Calculated properties

Compound	Symmetry	System	Method	Median vg (heat carriers, highest-κ direction) [km s⁻¹]	Median τ of heat-carrying phonons along the κ_max direction [ps]
MnPdTeO6	P-31c	at 600 K	r2SCAN+U	2.6	5.9